Computed values

crystal & space group & system & method & remark & result \\
\hline
Br6 Mg1 Pb1 Sn1 & P312 & - & PBEsol & - & bulk modulus 33 GPa \\
ordered InTe$_{0.5}$Se$_{0.5}$ & R3m & atomically thin sheet, 1L nanosheet & PBE+D3(BJ) & doubtful & ionization energy 5.61 eV \\